DFT results

[optB88-vdW] Sn₃SiGe₄ (#215), +2.4% biaxial strain in the (001) plane, other dimensions held: DOS within ~0.2 eV of E_F = 0.031 states/eV per atom
[PET-MAD-S 1.6 (machine-learned potential)] TaVRe2 (P2/m) (remark: without LO-TO splitting): highest-frequency Γ mode without LO–TO splitting = 251 cm⁻¹
[SevenNet-l3i5 (machine-learned potential)] Ti₂PbBaO₆ (#25): atomic volume = 13.3 Å^3/atom
[DFT (PBE)] HfSeTe, two-dimensional crystal, +3.6% biaxial strain in its plane: CBM depth below vacuum = 4.90 eV
[DFT-LDA] chromium(III) nitride (#139), -1.2% biaxial strain in the (001) plane: cell parameter a = 2.810 Å, c-axis lattice parameter = 4.025 Å, D_calc = 6.899 g cm⁻³, mean nearest-neighbour distance = 1.987 Å, min. N–1NN distance = 1.987 Å, maximum distance from N to its first-shell neighbors = 2.013 Å; vs observed: unstrained CrN (fcc, Fm-3m): density = 6.12 g/cm³
[DFT (PBEsol)] WMo3S8, sheet, +1.5% uniaxial strain along a shortest lattice vector: CBM depth below vacuum = 4.21 eV
[r2SCAN meta-GGA] RuIrSi₂ (#31): theoretical band gap = 0.00 eV
[DFT (PBEsol)] BiCuPd₂ (#187), on the lattice of Pd2CuSn: DOS within ~0.2 eV of E_F = 0.484 states/eV per atom, Fermi velocity averaged over the Fermi surface = 6.222 10⁵ m/s
[DFT (PBEsol)] Zr2Ti2CrN5 (Immm), +4.5% uniaxial strain along [100], other dimensions held: DOS within ~0.2 eV of E_F = 0.423 states/eV per atom, spin polarization near E_F = 9.65 %, largest local magnetic moment (spin contribution) = 2.605 Bohr magnetons, strain energy = 28.67 meV atom⁻¹, tension-positive uniaxial stress = 19.27 GPa
[DFT (PBE)] scandium orthoaluminate (#155), +1% biaxial strain in the (0001) plane: relative change in the (0001) interplanar spacing = -0.749 %
[DFT-LDA] HfTi₃CN₃ (#38), +1.5% biaxial strain in the (100) plane: DOS within ~0.2 eV of E_F = 0.378 states/eV per atom
[AM05] triiron aluminide (#225): atomic volume = 11.3 Å^3/atom
[PET-OMat-S (machine-learned potential)] AlGa₂P₃ (#9): formation enthalpy = -0.48 eV per atom
[r2SCAN meta-GGA] Ga₃As₂Sb (#156) (remark: doubtful: two programs disagree under PBEsol): D_calc = 5.371 g cm⁻³
[SCAN] MoSSe, two-dimensional crystal (remark: doubtful): ionization potential = 6.26 eV
[DFT (PBE)] AlInAsSb (#160) (remark: without LO-TO splitting): highest-frequency Γ mode without LO–TO splitting = 331 cm⁻¹
[DFT (PBE)] NbTaTiC₃ (#164), P-3m1 order with 33% unlike pairs: atomic volume = 10.9 Å^3/atom
[DFT (PBE)] wurtzite CdS (P63mc): bulk modulus B_0 = 54 GPa; vs observed: bulk modulus = 59 GPa (hexagonal, polycrystal, 293 K)
[HSE06@PBE] PtSe2, sheet: theoretical smallest direct gap = 2.018 eV
[DFT (PBE)] ZnMgTe₂ (#156), +1% biaxial strain in the (0001) plane: atomic volume = 32.4 Å^3/atom
[DFT (PBEsol)] Li9P2N (R-3m), +3% biaxial strain in the (10-10) plane: theoretical smallest direct gap = 1.208 eV
[HSE06@PBE] BaCaO2 (P4/mmm): theoretical smallest direct gap = 3.919 eV
[DFT (PBEsol)] NaLiS2 (P63/mmc): G_Hill = 6.65 GPa, aggregate Young's modulus Y (VRH) = 18.67 GPa, elastic constant C11 = 50.38 GPa, elastic constant C12 = 42.93 GPa, elastic constant C13 = 5.86 GPa
[r2SCAN meta-GGA] Ge₂STe (#123): atomic volume = 23.4 Å^3/atom